Simulation summary

C₂H₄ adsorbed on Si-terminated PtSi(011) (axes b < a < c) precovered with 15.8 Si per nm², simulation cell of 1.58 nm² in the surface plane; optB88-vdW//rev-vdW-DF2 (remark: the same calculation in rev-vdW-DF2 missed its lab check on clean surfaces; the surface itself rearranges; the layer rearranges into a higher form than its reference, and a lower one may exist; the search may have missed a lower arrangement of the layer); adsorption energy E_ads (negative = bound): -1.91 eV; coverage-induced change in adsorption energy from the clean surface (positive if weaker): -0.15 eV
amorphous In-Ga oxide (In:Ga = 3:1), O atom (bonded to 4 In; 3.51 Å from the defect) at an O vacancy with one H 3.7 Å away (charge -1; as H on metal; the missing O was bonded to 2 In and 1 Ga; the metals nearest to the vacant site are In at 2.0 Å, In at 2.0 Å, In at 3.4 Å, In at 3.4 Å and In at 3.5 Å); HSE06 on r2SCAN geometries (remark: such values missed their lab check; a learned potential made the glass; metals trap two of the electrons, and in HSE06 such forms are almost never as stable as charge +1); ¹⁷O quadrupolar coupling constant C_Q: 1.30 MHz
amorphous In-Ga oxide (In:Ga = 2:1), O atom (bonded to 3 In and 1 Ga; 3.14 Å from the defect) at interstitial H (charge +1; as a hydroxyl; nearest metals In at 2.4 Å, In at 2.4 Å, In at 2.7 Å, Ga at 2.7 Å and Ga at 2.9 Å); r²SCAN (remark: not checked against measurements; a learned potential made the glass; without the cell's charged background, about 0.2 eV higher per unit of positive charge; with the core hole its sign may differ); initial-state O 1s core-level binding energy shift relative to the O average in the defect-free film: -0.18 eV; ΔEB(O 1s, initial state) with respect to the same site in the defect-free cell: 0.10 eV
Cl-terminated Si₀.₅Ge₀.₅(100)-(2×1) (one Cl per dimer atom), one impact of a neutral 50 eV Ar atom, incident at 75° from the normal, on a line that passes 1.96 Å from Cl 2.0 Å above the top and 1.78 Å from Cl 1.9 Å above the top, slab at 0 K, at the moment of the greatest force on the projectile; RPBE on r2SCAN geometries (remark: not checked against measurements; one trajectory, not a mean); relative potential energy (reference: substrate at rest, projectile far from the surface): 3.03 eV
OsAl in Pm-3m, Pt migration by the vacancy mechanism, on Os's site, paired with a vacancy of Os; r²SCAN (remark: not checked against measurements; an upper bound; activation energies built on it missed their lab check); 3D migration barrier: 3.10 eV; E_saddle,max (solute hops) − E_min (solute–vacancy pair): 2.69 eV
ruthenium metal in P6₃/mmc, hexagonal, randomly placed Ga atoms on Ru sites, concentration of 12.0 per 100 host sites, no thermal vibrations, isotropic average; PBEsol + Kubo-Greenwood; ρ_res: 73.4 micro-ohm cm; ρ_res/c (c = defect concentration): 6.1 μΩ cm per % of sites
bulk diffusion of Si in Cu; r²SCAN (remark: this method missed its lab check); total activation energy for diffusion: 1.81 eV
gaseous Si3Cl8, name: octachlorotrisilane; binary-encounter-Bethe (BEB) theory on G0W0 levels//ωB97X-D3(BJ) (remark: this method missed its lab check); maximum of the total ionization cross section σ_ion(E) for electron collisions: 34.7 Å²
gas-phase abstraction from WF₆ by GeH₃ to form WF₅ and GeH₃F; transition-state theory with Eckart tunneling on PW6B95-D3(BJ)//ωB97X-D3(BJ) (remark: not checked against measurements; strong spin-orbit coupling is left out); log₁₀[k∞(100 °C)/(cm³ molec⁻¹ s⁻¹)]: -10.7; log₁₀[k∞(200 °C)/(cm³ molec⁻¹ s⁻¹)]: -11.0; log₁₀[k∞(300 °C)/(cm³ molec⁻¹ s⁻¹)]: -11.1; log₁₀[k∞(400 °C)/(cm³ molec⁻¹ s⁻¹)]: -11.1
amorphous InGaZnO₄ with 6.9 OH/nm², band of the Ga-F stretch of F bonded to Ga and W (mixed with the Zn-O stretch of OH bonded to two Zn; one mode per cell) at the reacting site before the step O-H* + O-WF5* → (O)2WF4* + HF (earlier: WF6 binds at O-H and loses F as HF), lateral cell size 1.2 nm²; rev-vdW-DF2 (remark: such values missed their lab check in r2SCAN+rVV10; one small patch, and a learned potential made the glass; less sure, as it couples to atoms that were held); harmonic frequency: 449 cm-1
amorphous In-Zn mixed oxide with a molar In-to-Zn ratio of 2:1, Zn atom (bonded to 4 O; 2.42 Å from the defect) at interstitial H (charge +1; as a hydroxyl; nearest metals Zn at 2.3 Å, Zn at 2.4 Å, In at 2.7 Å, Zn at 2.9 Å and In at 2.9 Å); LAK on r2SCAN geometries (remark: such values missed their lab check; a learned potential made the glass); C_Q(⁶⁷Zn): 32.5 MHz
the reaction SiH3Cl* → SiH2Cl* + H* on Co/Si-terminated CoSi(100) precovered with 2.6 acac per nm², 1.56 nm² cell, acac: acetylacetonate; RPBE//rev-vdW-DF2 (remark: the barrier may be too high, as the path starts above the reactants' lowest state; the reactant is unbound in this method, so this means little); Ea from the adsorbed reactant: 0.59 eV